Simulation summary

crystal; case; theory; remark; thermodynamic threshold energy at 0 K [eV]
gas-phase ion-pair formation e⁻ + ZrCl3(SMe) → ZrCl3⁺ + SMe⁻ + e⁻; -; PBE0-D3(BJ)//ωB97X-D3(BJ); not checked against measurements; 9.65
the gas-phase dissociative electron attachment e⁻ + SnEt2 → SnEt + C2H5⁻; -; PBE0-D3(BJ)//ωB97X-D3(BJ); not checked against measurements; 2.46
the gas-phase dissociative electron attachment e⁻ + SbOCl → SbCl⁻ + O; -; r2SCAN-D4//ωB97X-D3(BJ); not checked against measurements; 3.06
the gas-phase dissociative ionization e⁻ + TaF4(NCO) → TaF3(NCO)⁺ + F + 2 e⁻; -; r2SCAN-D4//ωB97X-D3(BJ); not checked against measurements; 13.12
polar dissociation of an isolated ZrH4 molecule to ZrH3⁺ and H⁻ by electron impact; -; CCSD(T)//ωB97X-D3(BJ); not checked against measurements; 9.78
formation of the CH2FCH⁺/H⁻ ion pair (cation rearranged) in electron collisions with free CH2FCH2 molecules; parent molecule: 2-fluoroethyl radical; ωB97M-V//ωB97X-D3(BJ); not checked against measurements; 10.68
the gas-phase dissociative ionization e⁻ + C2F5COF → CF2CF2CFO + F⁺ + 2 e⁻; parent molecule: pentafluoropropionyl fluoride; ωB97M-V//ωB97X-D3(BJ); -; 22.76
the gas-phase ion-pair formation e⁻ + NHiPr → (CH3)2CNH⁺ + H⁻ + e⁻; parent molecule: isopropylaminyl radical; PBE0-D3(BJ)//ωB97X-D3(BJ); not checked against measurements; 9.34
process GeH2Cl(g) + e⁻ → GeH2(g) + Cl⁺(g) + 2e⁻; -; r2SCAN-D4//ωB97X-D3(BJ); not checked against measurements; 16.30
the gas-phase dissociative electron attachment e⁻ + MnI(CO) → MnI⁻ + CO; -; ωB97M-V//ωB97X-D3(BJ); not checked against measurements; -1.09
gas-phase ion-pair process e⁻ + SiH(NH2)2 → SiH(NH2)⁺ + NH2⁻ + e⁻; -; B2GP-PLYP-D3(BJ)//ωB97X-D3(BJ); not checked against measurements; 10.50
gas-phase dissociative ionization e⁻ + SnMe3(GeH3) → SnMe3⁺ + GeH3 + 2 e⁻; -; ωB97M-V//ωB97X-D3(BJ); not checked against measurements; 9.06
gas-phase ion-pair formation e⁻ + nBuNH2 → nBu⁺ (rearranged) + NH2⁻ + e⁻; parent molecule: butylamine; r2SCAN-D4//ωB97X-D3(BJ); not checked against measurements; 9.82
the gas-phase dissociative ionization e⁻ + SnMe3(OSiH3) → SnMe2(OSiH3)⁺ + CH3 + 2 e⁻; -; B2GP-PLYP-D3(BJ)//ωB97X-D3(BJ); not checked against measurements; 9.56
the gas-phase dissociative electron attachment e⁻ + (SiMe2OMe)2O → CH3Si(O)(CH3)OSi(CH3)2OCH3⁻ + CH3; parent molecule: 1,3-dimethoxytetramethyldisiloxane; PBE0-D3(BJ)//ωB97X-D3(BJ); not checked against measurements; 0.63
gas-phase ion-pair formation e⁻ + GeMe(CF3) → Ge(CF3)⁺ (rearranged) + CH3⁻ + e⁻; -; ωB97M-V//ωB97X-D3(BJ); not checked against measurements; 9.96
process CHFCl(g) + e⁻ → CHCl(g) + F⁺(g) + 2e⁻; -; B2GP-PLYP-D3(BJ)//ωB97X-D3(BJ); "not checked against measurements; a ground state's spin is unsure"; 22.24
process Ru(O)H(g) + e⁻ → RuH(g) + O⁺(g) + 2e⁻; -; r2SCAN-D4//ωB97X-D3(BJ); not checked against measurements; 19.04
gas-phase dissociative electron attachment e⁻ + Te(SiMe3)F → TeF⁻ + SiMe3; -; CCSD(T)//ωB97X-D3(BJ); not checked against measurements; 0.68
the gas-phase dissociative ionization e⁻ + CrO2F → CrOF⁺ + O + 2 e⁻; -; PBE0-D3(BJ)//ωB97X-D3(BJ); not checked against measurements; 13.68
gas-phase dissociative ionization e⁻ + AlMe(NHtBu) → AlMe⁺ + NHtBu + 2 e⁻; -; B2GP-PLYP-D3(BJ)//ωB97X-D3(BJ); not checked against measurements; 10.43
gas-phase dissociative ionization e⁻ + AlMe2(NCO) → AlMe2 + NCO⁺ + 2 e⁻; -; ωB97M-V//ωB97X-D3(BJ); not checked against measurements; 17.19
gas-phase dissociative ionization e⁻ + GaH2(OiPr) → GaH2⁺ + OiPr + 2 e⁻; -; PBE0-D3(BJ)//ωB97X-D3(BJ); not checked against measurements; 10.93
loss of I⁻ from SiOI on gas-phase electron attachment to leave neutral SiO; -; PBE0-D3(BJ)//ωB97X-D3(BJ); not checked against measurements; -2.15